* Ag(111) coating on sinoite-type Si2N2O(110): r2SCAN+rVV10 (remark: this method failed its lab check) ideal work of separation 1.20 J/m2, work of adhesion (limited to the metal's work of cohesion) 1.20 J/m2, contact angle 92 degrees
* P-4m2 InGaP2(001) [zincblende (100)] grown on Fm-3m MgS(100): r2SCAN+rVV10 ideal work of separation 0.42 J/m2, shortest interfacial contact distance 2.45 Å, dipole potential step across the interface 1.20 eV
* P63/mmc Ru(10-10) grown on F-43m HoNiSb(110): r2SCAN+rVV10 (remark: this method failed a lab check: work of separation) ideal work of separation 3.52 J/m2
* P21/m MoTe2(001) grown on P63/mmc MoS2(0001): r2SCAN+rVV10 (remark: this method failed a lab check: work of separation) ideal work of separation 0.29 J/m2
* CuPd(110) coating on δ-MoN-type MoN(10−11): r2SCAN+rVV10 ideal work of separation 3.11 J/m2, work of adhesion (limited to the metal's work of cohesion) 3.11 J/m2, contact angle 54 degrees, film–substrate separation 1.90 Å
* Ru(0001) coating on fluorite-type CdF2(111): r2SCAN+rVV10 (remark: this method failed a lab check: a work of adhesion's change between two substrates) ideal work of separation 1.16 J/m2, work of adhesion (limited to the metal's work of cohesion) 1.16 J/m2, contact angle 130 degrees
* Pm-3m TbZn(111) grown on Fm-3m Co(111): r2SCAN+rVV10 ideal work of separation 3.36 J/m2, shortest interfacial contact distance 2.46 Å, contact potential difference -1.27 eV
* C2/m TaSb2(20-1) grown on I4/mmm TiAl3(112): r2SCAN+rVV10 ideal work of separation 1.92 J/m2, shortest interfacial contact distance 2.65 Å, contact potential difference 0.65 eV
* P-6m2 LiPd(10-11) grown on P-1 In4Sn3O12(001): r2SCAN+rVV10 (remark: this method failed a lab check: work of separation) ideal work of separation 2.64 J/m2
* P-4m2 CdZnTe2(100) [zincblende (110)] grown on Fddd Sc2S3(001): r2SCAN+rVV10 ideal work of separation 0.36 J/m2, shortest interfacial contact distance 2.60 Å, dipole potential step across the interface 0.13 eV
* Pnma YScO3(001) on P42/mnm SnO2(100): r2SCAN+rVV10 ideal work of separation 2.91 J/m2, shortest interfacial contact distance 1.99 Å, dipole potential step across the interface -2.70 eV
* R-3m As(0001) grown on F-43m CuBr(110): r2SCAN+rVV10 (remark: this method failed a lab check: work of separation) ideal work of separation 0.23 J/m2